MgSn4Te5 [C2/m], Pb-on-Sn substitution (PbSn) (site 2 of 2), 1 in 12 by DFT-HSE06 (remark: doubtful: it includes the strain energy of another functional's geometry) => ΔE_sub -0.4 eV
PbSn3Te4 [Cmmm], Cu substituting for Sn (site 1 of 2), 1 in 12 by r2SCAN+rVV10 (remark: doubtful: it includes the strain energy of another functional's geometry) => ΔE_sub 0.9 eV